We ran DFT-r2SCAN on HfZrGa6 in P4/mmm and found that its electronic density of states N(E_F) with SO coupling is 0.40 per eV per atom.
When Dy2CoGe2 in C2/m is calculated with DFT-r2SCAN, the atomic volume is 20 A^3/atom.
When La2CuIn in P4/mmm is calculated with DFT-r2SCAN, the ε_2 at 3 eV excluding the intraband (Drude) term is 9.6 and the ε_2 at 5 eV excluding the intraband (Drude) term is 6.6.
We ran DFT-r2SCAN on Tb5Dy3N8 in R-3m and found that its shortest Dy–N bond length is 2.45 Å and its shortest Tb–N bond length is 2.46 Å.
When MnInSn2S5 in P21 is calculated with r2SCAN+rVV10, the V_zz(Mn) is 1.90 ×10²¹ V/m², the EFG asymmetry parameter η at the Mn site is 0.36, the modulus of the manganese nuclear quadrupole coupling e²Qq/h is 15.2 MHz, the position of the highest-frequency peak in the manganese NQR spectrum is 4.45 MHz, the V_zz(In) is -4.44 ×10²¹ V/m² and the EFG asymmetry parameter η at the In site is 0.58.
We ran r2SCAN+U on Mn2F7 in C2/m and found that its b-axis hole effective mass is 1.5 m₀ and its m_h at 9° to the (001) plane normal is 1.9 m₀.
When Ag3Sn in I4/mmm is calculated with DFT-r2SCAN, the bulk modulus B_0 is 87 GPa.
We ran DFT-r2SCAN on Cs2BaPu3O12 in P-1 and found that its 300 K effective density of valence-band states N_V is 5.4e+20 cm^-3, its E(VB) − E(VB−1) in the spin channel of the valence-band maximum is 0.36 eV and its magnitude of the VBM offset between spin channels is 0.54 eV.